Calculated properties

Compound & Space group & Case & Method & Remark & Result \\
\hline
CClO$_{2}$Pb & C2/m & B$_\text{C}$, 1 out of 8 & r2SCAN+rVV10 & - & total magnetic moment per cell 1 Bohr magnetons; maximum local spin moment 0.113 Bohr magnetons \\
InN & F-43m & Re substituting for In, 1 in 16 & r2SCAN+rVV10 & doubtful: the moment doesn't fit the electron count, so bands are partly filled on this k-mesh & total magnetic moment per cell 1.407 Bohr magnetons; maximum local spin moment 0.766 Bohr magnetons \\
Hf3V2Se9Te & P3m1 & Bi substituting for V (next to 6 Se), 1 in 6 & HSE03 & - & total magnetic moment per cell 5.134 Bohr magnetons; maximum local spin moment 1.784 Bohr magnetons \\
tetragonal strontium hafnate & - & Ta$_\text{Hf}$, doped with 12.5% tantalum & r2SCANh & doubtful & total magnetic moment per cell 0.500 Bohr magnetons; maximum local spin moment 0.268 Bohr magnetons \\
zincblende gallium antimonide & - & Rh$_\text{Ga}$, 1 out of 16 & r2SCAN & doubtful & total magnetic moment per cell 2 Bohr magnetons; maximum local spin moment 0.735 Bohr magnetons \\
AsBeLi & P6$_{3}$mc & neutral V$_\text{As}$, 72-atom supercell & PBEsol & - & total magnetic moment per cell 1 Bohr magnetons; maximum local spin moment 0.092 Bohr magnetons \\
Rb4SSe & R-3m & Ba substituting for Rb (10-fold site), 1 in 16 & v2-sregTM & doubtful: the moment doesn't fit the electron count, so bands are partly filled on this k-mesh & total magnetic moment per cell 0.669 Bohr magnetons; maximum local spin moment 0.011 Bohr magnetons \\
Cl$_{6}$CsV & F$\bar{4}$3m & S$_\text{Cl}$, 1 out of 24 & PBEsol+SOC & - & total magnetic moment per cell 0.990 Bohr magnetons; maximum local spin moment 0.269 Bohr magnetons; largest orbital moment magnitude on any atom 0.020 Bohr magnetons \\
CoMg & Fd$\bar{3}$m & neutral N$_\text{i}$, 24-atom supercell & LDA & doubtful & total magnetic moment per cell 13.61 Bohr magnetons \\
MgS$_{5}$SeZn$_{5}$ & P3m1 & neutral V$_\text{Zn}$ (site 5 of 5), 36-atom supercell & r2SCAN+D3(BJ)-ATM & doubtful: the moment doesn't fit the electron count, so bands are partly filled on this k-mesh & total magnetic moment per cell 0.750 Bohr magnetons; maximum local spin moment 0.239 Bohr magnetons \\
Li2ZnGeS4 & Pc & Bi substituting for Ge, 1 in 4 & r2SCAN & - & total magnetic moment per cell 1 Bohr magnetons; maximum local spin moment 0.175 Bohr magnetons \\
BaP$_{10}$Si$_{7}$ & P1 & Ge$_\text{P}$ (site 3 of 10), 1 out of 20 & LDA & doubtful: the moment doesn't fit the electron count, so bands are partly filled on this k-mesh & total magnetic moment per cell 0.658 Bohr magnetons; maximum local spin moment 0.087 Bohr magnetons \\
InGaPAs & R3m & neutral Ga vacancy (site 4 of 4), 48-atom cell & PBEsol & doubtful & total magnetic moment per cell 0.346 Bohr magnetons; maximum local spin moment 0.046 Bohr magnetons \\
rhombohedral silver fulminate (AgCNO) & - & Sb$_\text{C}$, 1 out of 6 & LDA & doubtful: the moment doesn't fit the electron count, so bands are partly filled on this k-mesh & total magnetic moment per cell 0.514 Bohr magnetons; maximum local spin moment 0.232 Bohr magnetons \\
stannite copper cadmium tin sulfide & - & Gd$_\text{Cd}$, 1 out of 4 & r2SCAN & doubtful & total magnetic moment per cell 7.336 Bohr magnetons; maximum local spin moment 6.816 Bohr magnetons \\
IrMg$_{3}$O$_{6}$ & R$\bar{3}$ & Pt$_\text{Ir}$ (site 2 of 2), 1 out of 4 & r2SCAN+D3(BJ)-ATM & not the ground state & total magnetic moment per cell 7 Bohr magnetons; maximum local spin moment 1.335 Bohr magnetons \\
ordered Sc$_{0.2}$Al$_{0.8}$N & Cm & C$_\text{N}$ (site 4 of 5), 1 out of 15 & mTASK & - & total magnetic moment per cell 1 Bohr magnetons; maximum local spin moment 0.391 Bohr magnetons \\
Mn$_{7}$O$_{12}$Y & Im$\bar{3}$ & neutral V$_\text{Mn}$ (4-fold site), 40-atom supercell & HSE12 & not the ground state & total magnetic moment per cell 49 Bohr magnetons; maximum local spin moment 3.694 Bohr magnetons \\
In2Al4As3Sb3 & P3m1 & Sn substituting for Sb (site 3 of 3), 1 in 12 & HSE06 & doubtful & total magnetic moment per cell 0.000 Bohr magnetons; maximum local spin moment 0.000 Bohr magnetons \\
InGa6AlN8 & F-43m & neutral Ga vacancy, 32-atom cell & r2SCAN & - & total magnetic moment per cell 3.001 Bohr magnetons; maximum local spin moment 0.502 Bohr magnetons \\
HfS$_{6}$VZr & R3 & neutral Vac$_\text{Hf}$, 36-atom supercell & HSE06+D3(BJ) & - & total magnetic moment per cell 0.000 Bohr magnetons; maximum local spin moment 0.003 Bohr magnetons \\
O$_{8}$Se$_{2}$SrU & P$\bar{1}$ & F$_\text{O}$ (site 5 of 8), 1 out of 16 & MS1 & - & total magnetic moment per cell 0.999 Bohr magnetons; maximum local spin moment 0.412 Bohr magnetons \\
Mg3CdSn2O8 & Imm2 & neutral Cd-on-Sn antisite, 28-atom cell & PBEsol & doubtful: the moment doesn't fit the electron count, so bands are partly filled on this k-mesh & total magnetic moment per cell 1.516 Bohr magnetons; maximum local spin moment 0.223 Bohr magnetons \\
InSiTe$_{3}$ & P$\bar{3}$1m & Bi$_\text{Si}$, doped with 25% bismuth & rVV10 & doubtful: the moment doesn't fit the electron count, so bands are partly filled on this k-mesh & total magnetic moment per cell 0.860 Bohr magnetons; maximum local spin moment 0.195 Bohr magnetons \\